DFT results

Within r2SCAN meta-GGA, Hf₃SiO₈ (C2, monoclinic) is found to have a density of 9.05 g/cm³ and a cohesive energy of 7.44 eV/atom.
La₄AlN₃ (P4/nmm, tetragonal) was studied in r2SCAN meta-GGA, where its density equals 6.12 g/cm³, its cohesive energy equals 5.46 eV/atom and its states at Fermi level equals 0.354 per eV per atom.
LiCa₃GaAs₂S₂ (P2/m, monoclinic) was studied in r2SCAN meta-GGA, where its density equals 3.45 g/cm³, its energy above competing phases equals -2 meV/atom and its cohesive energy equals 4.09 eV/atom.
W₈Al (I4/mmm, tetragonal) was studied in r2SCAN meta-GGA, where its density equals 17.53 g/cm³, its energy above competing phases equals 62 meV/atom, its cohesive energy equals 7.46 eV/atom and its states at Fermi level equals 0.54 per eV per atom.